Computed values

[DFT-r2SCAN] orthorhombic TaRu₂ (Immm): net magnetization = 0.0 μB per atom
[PBE+U] tetragonal BeMnO₂ (I4̄2d): net magnetization = 0.0 μB per atom
[r2SCAN+rVV10] half-Heusler LiMgSb: net magnetization = 0.0 μB per atom
[DFT-r2SCAN] Rb2CuVS4 (Fddd): net magnetization = 0.0 μB per atom
[DFT-r2SCAN] monoclinic Y₄Rh₇Ge₆ (C2/m): net magnetization = 0.0 μB per atom
[DFT-PBE] Na4Fe3As4 (P-42m): net magnetization = 0.2 μB per atom
[r2SCAN+rVV10] Tl2CdO2 (R-3m): net magnetization = 0.0 μB per atom
[r2SCANh] rhombohedral LuOI (R3̄m): net magnetization = 0.0 μB per atom
[DFT-r2SCAN] ZrAl4C4 (R-3m): net magnetization = 0.0 μB per atom
[DFT-r2SCAN] cubic MgPtCuIn (F4̄3m): net magnetization = 0.0 μB per atom
[DFT-r2SCAN] tetragonal Li₂ZnO₂ (I4₁/acd): net magnetization = 0.0 μB per atom
[DFT-HSE06] tetragonal Ca₂ZnWO₆ (I4/m): net magnetization = 0.0 μB per atom
[DFT-PBE] NbS (Pnma): net magnetization = 0.0 μB per atom
[DFT-r2SCAN] rock salt CrN (Fm3̄m): net magnetization = 0.0 μB per atom
[HSEsol] cubic Cs₂TeI₆ (Fm3̄m): net magnetization = 0.0 μB per atom
[r2SCAN+U+rVV10] monoclinic ZnMnF₅ (C2/c): net magnetization = 0.0 μB per atom
[r2SCAN+U] trigonal Na₂VF₆ (P3̄1m) (remark: the magnetic order is undecided): net magnetization = 0.1 μB per atom
[r2SCAN+rVV10] trigonal TaVI₆ (P3̄1m) (remark: the magnetic order is undecided): net magnetization = 0.0 μB per atom
[DFT-r2SCAN] MgHg2 (Pnma): net magnetization = 0.0 μB per atom
[DFT-r2SCAN] tetragonal LaNi₂Si₅ (P4mm): net magnetization = 0.0 μB per atom
[DFT-r2SCAN] orthorhombic KCuMnF₆ (Pccm): net magnetization = 0.0 μB per atom
[r2SCAN+D4] tetragonal Ag₂CuSO₄ (I4/mmm): net magnetization = 0.0 μB per atom
[DFT-r2SCAN] cubic SrB₃C₃ (Pm3̄n): net magnetization = 0.0 μB per atom
[r2SCAN+rVV10] tetragonal RhPtAg₂Zn₄ (P4/mmm): net magnetization = 0.0 μB per atom